DFT results

DFT-r2SCAN predicts that an antimony dopant on a silicon site (Sb_Si) in SrAlSi in P-6m2, no. 187 (substitution level 1/8) has a DOS near EF (about ±0.4 eV) of 0.388 states/eV per atom.
DFT-PBEsol gives HfWN2 in P-6m2, no. 187 a C13 of 169.9 GPa, a C33 of 657.0 GPa, a C44 of 204.7 GPa, a Poisson's ratio (Hill) of 0.234, a longitudinal sound velocity vl (polycrystalline) of 6.354 km/s and a polycrystalline transverse sound velocity of 3.745 km/s.
DFT-PBE gives the (001) surface of WMo2Si6 in C222 (13.2 Å film) (remark: doubtful: it includes the strain energy of another functional's geometry) a specific surface energy of 1.99 J/m2.
DFT-HSE06 predicts that a carbon dopant on a nitrogen site (C_N) (next to 3 Si) in Hf3Si3N8 in R3, no. 146 (6.25% C substitution) (remark: doubtful) has a calculated width of the largest electronic gap close to EF of 2.347 eV.
DFT-HSE06 gives rhombohedral BaTiO3 in R3m a calculated energy gap of 3.74 eV. Measurements on BaTiO3 (P4mm) find a band gap of 3.1 eV (bulk).
SevenNet-l3i5 (machine-learned potential) gives ordered Cd0.5Hg0.25Zn0.25S in Amm2, no. 38 a G_Hill of 16.44 GPa, a modulus of elasticity (Hill average) of 44.86 GPa, a highest Γ-point phonon frequency of the simulation cell of 287.7 1/cm, a ΔH_mix relative to Cd3ZnS4 (Amm2) and Hg3ZnS4 (Amm2) of 3.495 meV per atom, a Poisson's ratio (Hill) of 0.364 and a longitudinal sound velocity vl (polycrystalline) of 3.854 km/s.
r2SCAN+D3(BJ) predicts that Sb6SSe4Te4 in Cm, no. 8 has an a-axis lattice constant of 7.150 Å, a unit-cell edge length b of 12.37 Å, a length of lattice vector c of 10.25 Å, a density of 5.984 g cm⁻³, a ⟨dNN⟩ of 2.859 Å and an angle between the a and c axes of the conventional cell of 103.5 deg.
MACE-MPA-0 (machine-learned potential) predicts that Sb3Al2GaP2As4 in Cm, no. 8 has a G_Hill of 20.90 GPa, a modulus of elasticity (Hill average) of 55.38 GPa, a highest Γ-point phonon frequency of the simulation cell of 349.1 1/cm, a ΔH_mix relative to Sb3Ga3P2As4 (Cm) and Sb3Al3P2As4 (Cm) of 3.501 meV per atom, a Poisson's ratio (Hill) of 0.325 and a longitudinal sound velocity vl (polycrystalline) of 4.101 km/s.
DFT-PBE predicts that a (100)-oriented surface of Au2Cu2InSn in I4mm, no. 107 (8.0 Å thick) has a work function of 4.59 eV.
DFT-PBEsol gives the (11-20) surface of Mg5S4Te in R-3m (7.5 Å film) a calculated minimum direct band gap of 1.084 eV.
PBE+D3(BJ) gives an isolated sheet of BiSbSeTe2 in R3m, no. 160 (1 ML) a cleavage energy of 0.47 J/m2.
DFT-PBEsol gives the neutral rhodium vacancy (V_Rh) in RhAl5 in Amm2, no. 38 (supercell size: 36 atoms) a mean radial shift ⟨Δr⟩ of the defect's first neighbours (negative if inward) of -0.013 Å and a max. displacement of host atoms of 0.206 Å.